DFT results

La8Bi3SbTe4 (space group R-3m) by r²SCAN+rVV10 (remark: metallic, and in good metals electrons carry most of the heat) → B/G ratio 1.86, longitudinal acoustic velocity 3.72 km/s, transverse sound velocity 2.08 km/s, average sound velocity 2.32 km/s, θD 211 K, κL,min 0.41 W/m-K
Sc3CF3 (space group R-3) by r²SCAN+rVV10 (remark: metallic, and in good metals electrons carry most of the heat) → B/G ratio 1.82, longitudinal acoustic velocity 6.04 km/s, transverse sound velocity 3.40 km/s, average sound velocity 3.78 km/s, θD 478 K, κL,min 1.3 W/m-K
ordered Ba0.25Sr0.75O (space group Cmmm) by r²SCAN → B/G ratio 1.69, longitudinal acoustic velocity 5.45 km/s, transverse sound velocity 3.13 km/s, average sound velocity 3.48 km/s, θD 394 K, κL,min 0.94 W/m-K
Ga2Na2GeS6 (space group Fdd2) by r²SCAN → B/G ratio 2.91, longitudinal acoustic velocity 3.83 km/s, transverse sound velocity 1.86 km/s, average sound velocity 2.09 km/s, θD 217 K, κL,min 0.51 W/m-K